First-principles data

Q: What does r2SCAN, from the Fermi surface give for WReFe [P3m1]?
A: The mean plasma frequency is 5.51 eV.

Q: What does r2SCAN+rVV10 give for RbCdSb [#129]?
A: The volume per atom is 33.6 Å³ per atom.

Q: What does r2SCAN meta-GGA give for MgPd₂Cu [#225]?
A: The shear elastic modulus is 53 GPa and the E-modulus is 142 GPa.

Task: estimate the r2SCAN+rVV10 result for ScAlN2 [R3m].
Answer: volume per atom 11.3 Å³ per atom